Compound & Symmetry & Case & Method & Enthalpy of formation [eV per atom] & experiment \\
\hline
Ni(NO$_{3}$)$_{2}$·2H$_{2}$O & P2$_{1}$/c & - & r²SCAN+U+rVV10 & -0.81 & - \\
MgInCrSe$_{4}$ & Imma & - & r2SCAN meta-GGA & -0.95 & - \\
La$_{4}$NiSi$_{5}$O$_{18}$ & Pm & - & r2SCAN meta-GGA & -3.04 & - \\
Li$_{2}$Al$_{2}$SiO$_{6}$ & C222 & - & HSE06 hybrid DFT & -2.87 & - \\
Li$_{5}$Cu$_{2}$Ni$_{3}$O$_{10}$ & P-1 & - & r2SCAN meta-GGA & -1.42 & - \\
La2HfSe5 & Pnma & - & r²SCANh & -2.12 & - \\
Ba3Bi2TeO9 & P-3c1 & - & r2SCAN meta-GGA & -2.11 & - \\
CoCu3Al4 & P4/mmm & - & r2SCAN meta-GGA & -0.30 & - \\
Cs$_{2}$ZrAs$_{2}$O$_{8}$ & Pnma & - & r2SCAN meta-GGA & -2.10 & - \\
MgMn2O4 & I41/amd & - & r2SCAN meta-GGA & -2.36 & - \\
Ta3Ge & P42/n & - & r2SCAN meta-GGA & -0.33 & - \\
LaSm$_{3}$O$_{6}$ & Cm & - & r2SCAN meta-GGA & -3.69 & - \\
CaFe$_{2}$P$_{2}$ & I4/mmm & spin-restricted & r²SCAN+rVV10 & -0.75 & - \\
Hf$_{3}$TaRu$_{4}$ & P4/mmm & - & r2SCAN meta-GGA & -0.73 & - \\
Ag$_{2}$MgSiS$_{4}$ & I-4 & - & r2SCAN meta-GGA & -0.79 & - \\
Rb$_{2}$SnO$_{2}$ & P2$_{1}$2$_{1}$2$_{1}$ & - & r2SCAN meta-GGA & -1.52 & - \\
MnTe$_{7}$S$_{8}$O$_{32}$ & P1 & - & HSE06 hybrid DFT & -1.00 & - \\
tetragonal sodium mercury tin telluride (Na2HgSnTe4) & I-4, No. 82 & - & r²SCAN+rVV10 & -0.51 & - \\
ZnBe$_{3}$Se$_{4}$ & I-42m & - & r²SCAN+rVV10 & -0.90 & - \\
Sr2Pd2Sb & C2/c & - & r2SCAN meta-GGA & -0.87 & - \\
α-zinc metaphosphate & - & - & r²SCAN+rVV10 & -2.26 & ZnP2O6 (phase not stated): formation enthalpy = -497.9 kcal/mol (single crystal, 298.15 K) \\
CaMg3Cu & Cmmm & - & r2SCAN meta-GGA & -0.10 & - \\
Zr$_{2}$PI$_{2}$ & P-3m1 & - & r²SCAN+D4 & -1.35 & - \\
Pd$_{4}$CuIn & C2/m & - & r2SCAN meta-GGA & -0.31 & - \\